Computed values

According to GGA-PBE, the (110) facet of cubic In3K (Fm-3m) (film thickness 10.7 Å) (remark: doubtful) has an electronic DOS in a window of about ±0.2 eV centered on the Fermi energy of 0.482 states/eV per atom.